Simulation summary

We ran r2SCAN meta-GGA on (20-23)[1-210] STGB in hcp Hf (remark: not checked against measurements) and found that its work of separation to the crystal's plain, relaxed faces is 3.27 J/m² and its work of cleaving the perfect crystal on the boundary's planes is 4.07 J/m².
We ran r2SCAN meta-GGA on the Au (FCC) Sigma 13 (431) STGB with tilt axis [-111] (remark: not checked against measurements; may depend on the cell's size) and found that its work of separation to the crystal's plain, relaxed faces is 1.71 J/m².
When the (31-41) twin grain boundary in WC-structured WC is calculated with r2SCAN meta-GGA (remark: not checked against measurements), the work of separation to the crystal's plain, relaxed faces is 4.73 J/m² and the work of cleaving the perfect crystal on the boundary's planes is 8.44 J/m².
We ran r2SCAN meta-GGA on the Σ3 (22-1)/(001)[1-10] asymmetric tilt grain boundary in bcc Nb (remark: not checked against measurements) and found that its work of separation to the crystal's plain, relaxed faces is 4.16 J/m² and its work of cleaving the perfect crystal on the boundary's planes is 4.90 J/m².
When the Σ67 (337)[1-10] symmetric tilt grain boundary in diamond-cubic Ge is calculated with r2SCAN meta-GGA (remark: not checked against measurements; a lower structure may exist; may depend on the cell's size), the work of separation to the crystal's plain, relaxed faces is 1.85 J/m².
We ran r2SCAN meta-GGA on the (20-25)[1-210] symmetric tilt grain boundary in hcp Zr (remark: not checked against measurements; r2SCAN puts another bulk phase lower; may depend on the cell's size) and found that its work of separation to the crystal's plain, relaxed faces is 3.15 J/m².
We ran r2SCAN meta-GGA on the (-203) twin grain boundary of β-Ga2O3 (remark: not checked against measurements; may depend on the cell's size) and found that its work of separation to the crystal's plain, relaxed faces is 1.92 J/m².
When the (112) twin boundary in monoclinic HfO2 is calculated with r2SCAN meta-GGA (remark: not checked against measurements; a lower structure may exist), the work of separation to the crystal's plain, relaxed faces is 2.21 J/m².
When the Σ17 (223) twin boundary in B20 CoSi is calculated with r2SCAN meta-GGA (remark: not checked against measurements; r2SCAN probably overstates its magnetism; a lower structure may exist), the work of separation to the crystal's plain, relaxed faces is 3.41 J/m².
We ran r2SCAN meta-GGA on the Σ9 (111)/(-1-15)[1-10] asymmetric tilt grain boundary in bcc Ta (remark: not checked against measurements; may depend on the cell's size) and found that its work of separation to the crystal's plain, relaxed faces is 4.43 J/m².
When the asymmetric Σ3 (11-1)/(-1-15) tilt boundary about [1-10] in rock-salt-structured TiC is calculated with r2SCAN meta-GGA (remark: not checked against measurements), the work of separation to the crystal's plain, relaxed faces is 6.57 J/m² and the work of cleaving the perfect crystal on the boundary's planes is 8.96 J/m².
We ran r2SCAN meta-GGA on the Σ13 (31-40)[0001] symmetric tilt grain boundary in hcp Re (remark: not checked against measurements) and found that its work of separation to the crystal's plain, relaxed faces is 5.11 J/m² and its work of cleaving the perfect crystal on the boundary's planes is 6.64 J/m².